First-principles data

| crystal | space group | method | conduction-band density-of-states effective mass [mₑ] | effective DOS N_c (T = 300 K) [per cm³] | energy of the next same-spin conduction band above the lowest conduction band [eV] | opposite-spin CB edge relative to the overall CB minimum [eV] | effective mass (holes) [mₑ] | hole DOS mass m_dh [mₑ] |
|---|---|---|---|---|---|---|---|---|
| Br8NaNpPb2 | P2/m | r2SCAN+rVV10 | 12 | 1.1e+21 | 0.04 | 0.45 | 8.4 | 6.4 |
| AuF5Rh | C2/c | DFT (r2SCAN) | 6.3 | 4e+20 | 0.10 | 0.91 | 2.7 | 1.9 |